Computed values

Ba3 Ca1 S9 U2 (space group No. 164); r2SCAN+rVV10; electric field gradient (EFG) V_zz at calcium nuclei -0.142 ×10²¹ V/m²; quadrupole asymmetry parameter for calcium 0.00; Ca quadrupolar coupling constant C_Q (absolute value) 0.140 MHz; highest zero-field quadrupole resonance frequency of the Ca nuclei 0.030 MHz
HgCd2O2Cl2 (space group C2/m); r2SCAN shifted to the HSE06 gap; photon energy hν at the 1 per micron onset of direct absorption 3.53 eV; computed absorption onset relative to the band gap 0.71 eV; photon energy hν at the 10 per micron onset of direct absorption 4.45 eV; α at 589 nm (direct transitions only) 0.00 per μm; theoretical maximum power conversion efficiency of a 0.5 μm thick solar cell from direct absorption 1.4 %
FePt2Zn (space group Pmmm); r2SCAN meta-GGA; μ_0M_s 0.79 T; spin polarization at the Fermi level -45 %
Pt6 Sn1 Y1 (space group No. 123); r2SCAN meta-GGA; ħω_p 3.77 eV; rms band velocity at the Fermi level 4.20 ×10⁵ m/s; product of electrical resistivity ρ and carrier mean free path λ 16.9 ×10⁻¹⁶ Ω m²; plasma frequency along the direction where it is lowest 3.71 eV; Drude plasma energy (maximum over directions) 3.87 eV; ρ × λ (best axis) 16.0 ×10⁻¹⁶ Ω m²
Ag2 Cs1 Na1 Po2 (space group No. 164); HSE06 hybrid DFT; computed direct band gap 0.63 eV; computed E_g (with SOC) 0.00 eV
Pd4 Sn1 Te5 (space group No. 12); r2SCAN+rVV10; electric field gradient (EFG) V_zz at tin nuclei -9.00 ×10²¹ V/m²; quadrupole asymmetry parameter for tin 0.64
Al1 Ir2 Ti1 Y1 (space group No. 119); r2SCAN meta-GGA; absorptive part of the interband relative permittivity at 3 eV 15; absorptive part of the interband relative permittivity at 5 eV 9.9
Ta3Cr8In (space group P3m1); r2SCAN meta-GGA; heat of formation 0.16 eV atom⁻¹
Au1 Cu3 Y4 (space group No. 25); r2SCAN meta-GGA (remark: metallic, and in good metals electrons carry most of the heat); Pugh ratio (K/G) 4.69; longitudinal wave speed c_L 3.72 km/s; transverse acoustic velocity 1.52 km/s; mean sound speed 1.72 km/s; Debye temperature 182 K; minimum phonon thermal conductivity 0.48 W/m-K
K2TeSe4 (space group C2/m); r2SCAN+rVV10; electric field gradient (EFG) V_zz at potassium nuclei -0.95 ×10²¹ V/m²; quadrupole asymmetry parameter for potassium 0.63; K quadrupolar coupling constant C_Q (absolute value) 1.39 MHz; highest zero-field quadrupole resonance frequency of the K nuclei 0.741 MHz; electric field gradient (EFG) V_zz at tellurium nuclei -104 ×10²¹ V/m²; quadrupole asymmetry parameter for tellurium 0.04
LaRh6GeAs3 (space group P-6m2); r2SCAN meta-GGA; number of electrons in occupied 4s states per Ge atom 1.4; occupied Ge 4s band center relative to the Fermi level -10.00 eV; number of electrons in occupied 4p states per Ge atom 2.7; occupied Ge 4p band center relative to the Fermi level -4.67 eV; number of electrons in occupied 4s states per As atom 1.5; occupied As 4s band center relative to the Fermi level -12.20 eV
Np1 O8 Ra6 (space group No. 225); HSE06 hybrid DFT; computed E_gap 0.51 eV
Ag2 Se4 Tm1 Y1 (space group No. 35); r2SCAN meta-GGA; nearest-neighbour Ag–Se distance 2.70 angstrom; nearest-neighbour Tm–Se distance 2.82 angstrom; nearest-neighbour Y–Se distance 2.86 angstrom
AlPO4·2H2O (space group P21/c); HSE06 hybrid DFT; computed direct band gap 7.61 eV; computed E_g (with SOC) 7.61 eV
C16H18Cl2N2OZn (space group P-1); r2SCAN+rVV10 shifted to the HSE06 gap; long-wavelength index of refraction 1.78; high-frequency dielectric constant 3.17; refractive index n (λ = 589 nm) 1.88; long-wavelength Δn 0.311; optical birefringence at 589 nm 0.470; photon energy hν at the 1 per micron onset of direct absorption 2.68 eV
HfTi4Sn (space group P6/mmm); r2SCAN meta-GGA; V/N 18.6 Å3/atom
Bi5 Sc6 Te1 (space group No. 12); r2SCAN+rVV10; number of electrons in occupied 5s states per Te atom 1.7; occupied Te 5s band center relative to the Fermi level -12.59 eV; number of electrons in occupied 5p states per Te atom 4.7; occupied Te 5p band center relative to the Fermi level -4.28 eV
La3Ni4Al2 (space group C2/m); r2SCAN meta-GGA; computed E_gap 0.00 eV
Pt7 Zn1 (space group No. 225); r2SCAN meta-GGA; R(450 nm) 65 %; R(550 nm) 73 %; R(633 nm) 78 %; R(650 nm) 79 %
Ba3 Ga1 In1 Si2 (space group No. 44); r2SCAN meta-GGA; nearest-neighbour Ga–Si distance 2.56 angstrom; nearest-neighbour In–Ga distance 2.65 angstrom; nearest-neighbour In–Si distance 2.67 angstrom; nearest-neighbour Ba–Ga distance 3.46 angstrom; nearest-neighbour Ba–Si distance 3.50 angstrom
Br8 Mg1 Sn3 (space group No. 21); r2SCAN+rVV10; electron DOS effective mass 0.57 m₀; effective density of states in the conduction band at 300 K 1.1e+19 per cm³; ΔE to next CB 0.07 eV; effective mass (holes) 0.22 m₀; m_dh* 0.47 m₀; effective density of states for holes at T = 300 K 8.2e+18 per cm³
La2Pt3Al9 (space group C2/c); r2SCAN meta-GGA; heat of formation -0.88 eV atom⁻¹
La1 Mg6 Y1 (space group No. 187); r2SCAN meta-GGA; R(450 nm) 58 %; R(550 nm) 66 %; R(633 nm) 65 %; R(650 nm) 65 %
Ag1 Bi2 Se5 Sn1 (space group No. 36); r2SCAN+rVV10; bulk modulus B_0 37 GPa